We ran r²SCAN+rVV10 on a (100) slab of strontianite (SrCO3) (Pnma, No. 62) and found that its surface energy is 0.72 J/m². We ran r2SCAN on Ti2CuN(001) surface (Cmcm, No. 63) and found that its surface energy is 1.93 J/m². When Hf3PdN(010) surface (Cmcm, No. 63) is calculated with r2SCAN, the surface energy is 2.26 J/m². We ran r2SCAN on LaIr2O6(10-12) surface (P-31m, No. 162) (remark: perhaps lowered by a distortion) and found that its surface energy is 1.21 J/m². When La5Sb4I(011) surface (Immm, No. 71) is calculated with r²SCAN+rVV10, the surface energy is 0.73 J/m². We ran r2SCAN on the (20-1) surface of LaAuZnP2 (Cm) and found that its surface energy is 0.48 J/m². When HfSe2S(10-3) surface (P2_1/m, No. 11) is calculated with r2SCAN (remark: perhaps lowered by a distortion), the surface energy is 0.11 J/m². We ran r2SCAN on the (10-10) surface of D019 Fe3Ga (P63/mmc) and found that its surface energy is 1.75 J/m². When Fe8Al(310) surface (I4/mmm, No. 139) is calculated with r2SCAN, the surface energy is 2.38 J/m². When Hf6Zr3N(100) surface (Cmc2_1, No. 36) is calculated with r2SCAN, the surface energy is 1.88 J/m². When Ba4Cu(0001) surface (P6_3/mmc, No. 194) is calculated with r²SCAN+rVV10, the surface energy is 0.35 J/m². When MoCr7(01-12) surface (R-3m, No. 166) (no spin) is calculated with r2SCAN, the surface energy is 3.35 J/m².